| formula | case | functional | remark | core-electron binding energy shift ΔCEBE of O 1s from the O mean in the defect-free film [eV] |
|---|---|---|---|---|
| low-density a-InGaZnO<sub>4</sub> (ρ = 5.24 g/cm³) | O atom (neighbours Ga at 1.98 Å (which has 5 O), In at 2.19 Å (4 O), In at 2.21 Å (5 O), In at 2.23 Å (5 O); 2.47 Å from the defect) at an O vacancy holding two H (charge 0; as two H on metals; the missing O was bonded to 2 In and 1 Ga; nearest metals Ga at 1.8 Å, In at 2.3 Å, In at 2.4 Å, Ga at 3.2 Å and Ga at 3.4 Å) | HSE06 ΔSCF on r2SCAN geometries | not checked against measurements; a learned potential made the glass | 0.39 |
| amorphous In-Ga-Zn oxide (In:Ga:Zn = 1:3:6) | O atom (neighbours Ga at 1.84 Å (which has 4 O), Zn at 1.94 Å (5 O), Zn at 2.31 Å (5 O), In at 2.34 Å (6 O)), defect-free, quenched sample 1 | HSE06 ΔSCF on r2SCAN geometries | not checked against measurements; a learned potential made the glass | -0.06 |